Calculated properties

Calculations on neutral V<sub>Se</sub> in monoclinic PdTeSe (space group P2<sub>1</sub>/m) (supercell of 48 atoms) with GGA-PBEsol yield a mean outward NN displacement Δr around the defect of 0.030 angstrom and a largest displacement magnitude among host-lattice atoms of 0.117 angstrom.
Calculations on a neutral Rh-on-Ge antisite in RhPtGe (space group F-43m) (24-atom cell) with r²SCAN yield a mean outward NN displacement Δr around the defect of 0.049 angstrom and a largest displacement magnitude among host-lattice atoms of 0.055 angstrom.
Calculations on neutral V<sub>S</sub> (site 2 of 3) in monoclinic HgZn<sub>4</sub>S<sub>3</sub>Te<sub>2</sub> (space group Cm) (supercell of 30 atoms) with GGA-PBEsol yield a mean outward NN displacement Δr around the defect of -0.199 angstrom and a largest displacement magnitude among host-lattice atoms of 0.823 angstrom.
With r²SCAN, we obtain for neutral V<sub>Ti</sub> in monoclinic TiTaO<sub>4</sub> (space group P2<sub>1</sub>/c) (supercell of 36 atoms) a mean outward NN displacement Δr around the defect of 0.155 angstrom and a largest displacement magnitude among host-lattice atoms of 0.219 angstrom.
With r²SCAN, we obtain for neutral V<sub>Zn</sub> (5-fold site) in tetragonal BaPtZn<sub>3</sub> (space group I4mm) (supercell of 25 atoms) a mean outward NN displacement Δr around the defect of 0.404 angstrom and a largest displacement magnitude among host-lattice atoms of 0.819 angstrom.
Calculations on a neutral Pt vacancy (site 1 of 5) in TaVPt14 (space group P4/mmm) (32-atom cell) with r²SCAN yield a mean outward NN displacement Δr around the defect of -0.037 angstrom and a largest displacement magnitude among host-lattice atoms of 0.062 angstrom.
With GGA-PBEsol, we obtain for a neutral vacancy on the O sublattice (V_O) (site 4 of 9) in US2O9 (space group P-1, triclinic) (24-atom cell) a mean outward NN displacement Δr around the defect of -0.099 angstrom and a largest displacement magnitude among host-lattice atoms of 0.319 angstrom.
With r²SCAN, we obtain for a neutral Au-on-Hf antisite in HfAuZn4 (space group P6/mmm) (36-atom cell) a mean outward NN displacement Δr around the defect of -0.025 angstrom and a largest displacement magnitude among host-lattice atoms of 0.077 angstrom.
With r²SCAN, we obtain for neutral V<sub>Sr</sub> in tetragonal Sr<sub>2</sub>Zn<sub>7</sub>In (space group P-4m2) (supercell of 30 atoms) a mean outward NN displacement Δr around the defect of -0.034 angstrom and a largest displacement magnitude among host-lattice atoms of 0.133 angstrom.
Calculations on neutral Bi<sub>Sn</sub> in cubic AuSnBi (space group F-43m) (supercell of 24 atoms) with r²SCAN yield a mean outward NN displacement Δr around the defect of 0.067 angstrom and a largest displacement magnitude among host-lattice atoms of 0.067 angstrom.
With GGA-PBEsol, we obtain for neutral Al<sub>Ti</sub> in tetragonal Ti<sub>2</sub>MnPt<sub>2</sub>PdAl<sub>2</sub> (space group P-4m2) (supercell of 32 atoms) a mean outward NN displacement Δr around the defect of -0.010 angstrom and a largest displacement magnitude among host-lattice atoms of 0.056 angstrom.
With r²SCAN, we obtain for a neutral Pt vacancy (next to 8 Pt, 2 V and 2 Zr) in ZrVPt6 (space group P4/mmm) (32-atom cell) a mean outward NN displacement Δr around the defect of -0.047 angstrom and a largest displacement magnitude among host-lattice atoms of 0.084 angstrom.
Calculations on neutral V<sub>La</sub> in tetragonal LaNiAgSi<sub>2</sub> (space group P4/nmm) (supercell of 30 atoms) with r²SCAN yield a mean outward NN displacement Δr around the defect of -0.051 angstrom and a largest displacement magnitude among host-lattice atoms of 0.178 angstrom.
With r²SCAN, we obtain for neutral Mg<sub>In</sub> in tetragonal Mg<sub>9</sub>In<sub>2</sub>Al (space group P4/mmm) (supercell of 48 atoms) a mean outward NN displacement Δr around the defect of 0.012 angstrom and a largest displacement magnitude among host-lattice atoms of 0.016 angstrom.
With r²SCAN+D3(BJ), we obtain for neutral S<sub>Mo</sub> (site 1 of 2) in monoclinic VMo<sub>2</sub>NbS<sub>8</sub> (space group Cm) (supercell of 24 atoms) a mean outward NN displacement Δr around the defect of 0.080 angstrom and a largest displacement magnitude among host-lattice atoms of 0.153 angstrom.
With r²SCAN, we obtain for neutral Cu<sub>Ir</sub> (next to 8 Al, 3 Cu and 3 Ir) in orthorhombic IrNi<sub>2</sub>CuAl<sub>4</sub> (space group Pmm2) (supercell of 32 atoms) a mean outward NN displacement Δr around the defect of 0.000 angstrom and a largest displacement magnitude among host-lattice atoms of 0.036 angstrom.